We ran MACE-MPA-0 (machine-learned potential) on Sn5Ge10Si in P3m1 and found that its arithmetic mean of the Voigt and Reuss shear moduli is 24.81 GPa, its E_VRH is 65.22 GPa, its C11 is 92.27 GPa, its C12 is 42.94 GPa, its C13 is 37.08 GPa and its C33 is 109.3 GPa.
When CaAu4P2 in Cmmm is calculated with PET-MAD-S 1.6 (machine-learned potential), the arithmetic mean of the Voigt and Reuss shear moduli is 7.68 GPa, the E_VRH is 22.45 GPa, the Poisson's ratio (Hill) is 0.461, the longitudinal wave velocity of the polycrystalline aggregate is 3.058 km/s, the polycrystalline transverse sound velocity is 0.820 km/s and the ΘD (elastic) is 105.4 K.
When Hf2SnSSe5 in P3m1 is calculated with PET-OMAD-S+D3(BJ) (machine-learned potential), the arithmetic mean of the Voigt and Reuss shear moduli is 28.31 GPa, the E_VRH is 70.04 GPa, the C11 is 117.8 GPa, the C12 is 28.70 GPa, the C13 is 18.31 GPa and the C33 is 58.60 GPa.
When W2CrMn in Fm-3m is calculated with DFT (r2SCAN) (remark: doubtful), the arithmetic mean of the Voigt and Reuss shear moduli is 132.7 GPa, the E_VRH is 347.6 GPa, the C11 is 494.9 GPa, the Poisson's ratio (Hill) is 0.310, the longitudinal wave velocity of the polycrystalline aggregate is 5.728 km/s and the polycrystalline transverse sound velocity is 3.006 km/s.
When CoNi2 in Cmcm is calculated with MACE-MPA-0 (machine-learned potential), the arithmetic mean of the Voigt and Reuss shear moduli is 112.0 GPa, the E_VRH is 287.4 GPa, the Poisson's ratio (Hill) is 0.283, the longitudinal wave velocity of the polycrystalline aggregate is 6.451 km/s, the polycrystalline transverse sound velocity is 3.546 km/s and the ΘD (elastic) is 529.8 K.
We ran SevenNet-l3i5 (machine-learned potential) on Zr8C4S in P-4m2 and found that its arithmetic mean of the Voigt and Reuss shear moduli is 80.17 GPa, its E_VRH is 207.1 GPa, its C11 is 363.9 GPa, its C12 is 65.30 GPa, its C13 is 79.13 GPa and its C33 is 316.0 GPa.
We ran DFT (r2SCAN) on CdBr3 in C2 (remark: doubtful: it relaxed to a cell whose proportions differ from the given one's by over 8%) and found that its arithmetic mean of the Voigt and Reuss shear moduli is 2.99 GPa, its E_VRH is 7.68 GPa, its Poisson's ratio (Hill) is 0.285, its longitudinal wave velocity of the polycrystalline aggregate is 1.546 km/s and its polycrystalline transverse sound velocity is 0.848 km/s.
When WRh4 in I4/m is calculated with SevenNet-l3i5 (machine-learned potential), the arithmetic mean of the Voigt and Reuss shear moduli is 83.12 GPa, the E_VRH is 226.3 GPa, the C11 is 363.4 GPa, the C12 is 198.2 GPa, the C13 is 246.7 GPa and the C33 is 338.7 GPa.